First-principles data

We ran r2SCAN+rVV10 on the reaction La-O + NH3 → La-NH2 + H-O of one molecule with one La-O bond in amorphous La2O3 (at one 3.6 Å bond picked for a low transition state and for a low product, with the attacked La bonded to 6 O, and the leaving O to 4 La at angles of 75°, 89°, 133° and 148° to the bond, in the product) (remark: a learned potential made the glass; other bonds change too; the molecule falls apart with no barrier; the attacked bond doesn't fully break) and found that its distance of the departing oxygen atom from the attacked lanthanum atom is 3.40 Å, its interatomic distance from the attacked La center to the N of the reacting molecule is 2.60 Å, its separation between the incoming molecule's N and the transferred H is 1.81 Å and its distance of the transferred hydrogen atom from the leaving oxygen atom is 0.99 Å.

When the reactant complex of the gas-phase silylation GaF3 + Si2Cl6 → Ga(SiCl3)F2 + SiCl3F (singlet) is calculated with PBE0-D3(BJ)//ωB97X-D3(BJ) (remark: not checked against measurements), the enthalpy change from the free reactants at 298 K is -45.3 kJ/mol.

We ran ωB97X-D3(BJ) on the protonolysis channel of the gas-phase PtF6 + CH3CH(CH3)OH reaction leading to Pt(CH3CH(CH3)O)F5 + HF and found that its TS entropy for step 2 of 2 at 298 K and 1 bar relative to the separated reactants, triplet path is -138.1 J/(mol K) and its ZPVE correction to ΔH‡ (triplet path, step 2 of 2, separated-reactant reference) is -6.5 kJ/mol.

We ran rev-vdW-DF2 on an ordered monolayer of the thiol C12H10S (R-SH → RS* + ½ H2, R = biphenyl-4-yl) on bare (110)-oriented tantalum surface (packing density 3.72 molecules/nm², 2 per supercell) (remark: not checked against measurements) and found that its work function of the bare surface is 4.98 eV.

When an In atom (neighbours O at 2.02, 2.02, 2.13 and 2.17 Å; nearest metal Zn at 3.23 Å; 2.23 Å from the defect) at an O vacancy (charge +2; the missing O was bonded to 2 In and 2 Zn; nearest metals Zn at 2.1 Å, In at 2.2 Å, In at 2.4 Å, Zn at 3.1 Å and In at 3.8 Å) in amorphous In-Ga-Zn-O (In:Ga:Zn = 3:1:1) is calculated with r2SCAN ΔSCF (remark: not checked against measurements; a learned potential made the glass; without the cell's charged background, about 0.2 eV higher per unit of positive charge), the E_B(In 3d) − ⟨E_B(In 3d, defect-free film)⟩ is 0.80 eV.

We ran DD-RSH-CAM on Au incorporated on the Zr sublattice (Au_Zr) in PZT 50/50 (Pb2ZrTiO6) (R3m) (remark: this charge state isn't settled) and found that its d_min(Au–O), q = +4 is 1.93 Å, its off-center distance of the Au dopant, charge state +4 is 0.33 Å, its d_min(Au–O), q = +3 is 1.94 Å, its off-center distance of the Au dopant, charge state +3 is 0.30 Å, its d_min(Au–O), q = +1 is 1.93 Å and its off-center distance of the Au dopant, charge state +1 is 0.32 Å.

We ran r2SCAN+rVV10 on an isolated Zn atom adsorbed at the B-type ledge of Ru(0001) (triangular microfacet geometry) (remark: this method missed its lab check on barriers; the program warned about an electronic state; the slab's magnetism may be an artefact) and found that its diffusion barrier for hops on the terrace above the step is 0.104 eV, its barrier for adatom descent by rolling over the step edge, from the upper-edge site is 0.467 eV and its step-edge (Ehrlich–Schwoebel) barrier for interlayer hopping, descent saddle minus terrace saddle is 0.479 eV.

We ran DFT-PBEsol on the band of the bend of OH bonded to two Hf (the 2nd highest in wavenumber of 5 such; one mode per cell) at the reacting site after the step O-H* + TiCl4 → O-TiCl3* + HCl on OH-covered monoclinic HfO2(-111) (2.3 terminal OH nm⁻², 2.3 bridging OH nm⁻²) (slab model with a cell area of 1.3 nm²) (remark: such values missed their lab check in r2SCAN+rVV10; the product may have lower forms) and found that its vibrational frequency in the harmonic approximation is 1103 cm⁻¹.

When an O atom (neighbours Zn at 1.99 Å (which has 5 O), Zn at 2.01 Å (4 O), Zn at 2.07 Å (4 O), In at 2.09 Å (6 O); 2.42 Å from the defect) at interstitial H (charge -1; as H on metal; nearest metals Zn at 1.6 Å, In at 1.9 Å, Zn at 2.7 Å, Zn at 3.0 Å and Zn at 3.1 Å) in a-InZnO (In:Zn = 1:3) is calculated with DFT-r2SCAN (remark: not checked against measurements; a learned potential made the glass; usually not the lowest form at this charge; without the cell's charged background, about 0.2 eV higher per unit of positive charge; with the core hole its sign may differ), the O 1s XPS binding energy shift (initial-state approximation) referenced to the mean of all O sites in the defect-free film is -0.76 eV and the O 1s binding energy shift in the initial-state approximation, relative to the same atom without the defect is -0.87 eV.

When the reaction Hf-O + HCl → Hf-Cl + H-O of one molecule with one Hf-O bond in amorphous HfAl2O5 (at one 2.27 Å bond picked as typical, with the attacked Hf bonded to 7 O, and the leaving O to 3 Al and 1 Hf at angles of 79°, 100° and 125° to the bond) is calculated with r2SCAN+rVV10 (remark: a learned potential made the glass; the molecule falls apart with no barrier), the calculated product-state energy gap of the cell at the Gamma point is 4.63 eV.

We ran ωB97M-V/C-PCM//B3LYP-D4 on the Si(NH2)3-NH2 + H3PO4 reaction in water (Si–N bond breaking, silicon nitride cluster model) (plus 6 explicit H2O, etchant conc. 1 M, proceeding associatively) (remark: this method missed its lab check; ωB97M-V's Si-N barriers are far below those from measured etch rates) and found that its ΔG‡(25 °C, largest rise from reactants or any earlier minimum) is 36.1 kJ/mol and its log10 k (Eyring, per bond, k in s⁻¹, 25 °C, 1 M etchant) is 6.5.

We ran r2SCAN + T-matrix and Boltzmann transport on Au incorporated on the In sublattice (Au_In) in indium gallium zinc oxide (ZnInGaO4) (R3m) (ordered model, q = 0, defect density 1e20 cm⁻³, orientational average) (remark: this method missed its lab check; the real, disordered material conducts heat much less well) and found that its lattice thermal conductivity κ_L at room temperature in the mass-only approximation for defect scattering is 21.6 W/(m K) and its lattice thermal conductivity at room temperature with defect scattering from force-constant changes only is 21.7 W/(m K).

When Mn on Al's site in Al8SbAs7 (F-43m) (an ordered alloy, on the 16e site with 3 As + 1 Sb neighbours at a mean 2.49 Å, with the pure elements as reservoirs) is calculated with DFT-HSE06 (remark: a hybrid suits this metal reservoir poorly; not checked against measurements), the formation energy ΔE_f with the Fermi level at the center of the bandgap is 0.47 eV, the stable charge state q at midgap E_F is -1 e, the defect formation energy ΔH_D,q (q = 0, E_F = E_V) is 0.69 eV and the defect formation energy ΔH_D,q (q = -1, E_F = E_V) is 1.30 eV.

When a substitutional Li dopant (Li_C) in diamond (carbon) (charge 0, spin 3/2, about C3v symmetry, nucleus: C with 4 C at 1.49 to 1.55 Å, 4.16 Å from the atom with the most spin, mean of 3 alike) is calculated with r2SCAN on HSE06 geometries (remark: in a test radical the isotropic part was over 25% off the all-electron value), the ¹³C isotropic hyperfine parameter a_iso is -4.09 MHz and the ¹³C anisotropic hyperfine parameter b (A∥ = a + 2b) is 0.89 MHz.

We ran DFT-HSE06 on a Cl–Cl defect pair (Cl_O–Cl_O) in cuprous oxide (Cu2O) (Pn-3m) (lowest-energy configuration for each charge state) (remark: the supercell may bias an open shell's anisotropy; not checked against measurements) and found that its thermodynamic transition level ε(+1/0) relative to the valence band maximum at a hydrostatic volumetric strain of -1.5% is 0.785 eV, its charge transition level ε(+1/0) relative to the VBM at -2% biaxial strain in the (001) plane, most favorable defect orientation is 0.828 eV, its (+1/0) charge transition level above the VBM at -1% strain under uniaxial stress along [110], most favorable defect orientation is 0.947 eV and its (+1/0) charge transition level above the VBM at +1% strain under uniaxial stress along [110], most favorable defect orientation is 0.991 eV.

When Ni incorporated on the Sn sublattice (Ni_Sn) in rutile tin dioxide (charge -1, spin 3/2, about D2h symmetry, nucleus: Ni with 6 O at 2.00 to 2.03 Å, part of the defect and with the most spin) is calculated with r2SCAN on HSE06 geometries (remark: the ground state is unsure), the local spin population from Voronoi analysis is 2.066 electrons.